Calculated properties

According to HSE06, AlMnRh2 (110) in Fm-3m, cubic (4.2 Å thick) (remark: doubtful) has a spin polarisation of the electronic states near the Fermi level of -34.61 %.

At the PBEsol level, a neutral C antisite on the N site (CN) in zinc carbodiimide (ZnCN2) in R-3m, rhombohedral (32-site supercell, all Δμ = 0 relative to the elemental phases) (remark: doubtful) shows a defect formation enthalpy ΔHf of 3.1 eV.

At the r2SCAN level, Ca3PdAl3Ge2 in P-62m shows a formation energy per atom of -0.7 eV atom⁻¹.

According to PET-MAD-S 1.6 (machine-learned potential), LaPt6Sb in P4/mmm, tetragonal has an atomic volume of 18 Å³ per atom.

At the r2SCAN+D3(BJ) level, a neutral vacancy on the Cu sublattice (VCu) (4-fold site) in AgAs4Cu3Sr2 in P-4m2, tetragonal (30-site supercell, all Δμ = 0 relative to the elemental phases) shows a defect formation enthalpy ΔHf of 0.5 eV.

At the HSE06@PBE level, Bi2O6Sr (11-20) in P-31m, trigonal (5.6 Å thick) shows a valence band maximum below the vacuum level of 8.4 eV.

According to r2SCAN, a neutral S-on-Te antisite (site 2 of 2) in Ge7S2Se3Te2 in Cm (42-atom cell) has a theoretical widest band gap in the vicinity of the Fermi level of 0.302 eV and a theoretical E_LUMO − E_HOMO of 0.302 eV.

According to r2SCAN+rVV10, AsTa3 in P1, triclinic has a mean density of states in a window of roughly ±0.4 eV centred on EF of 0.541 states/eV per atom.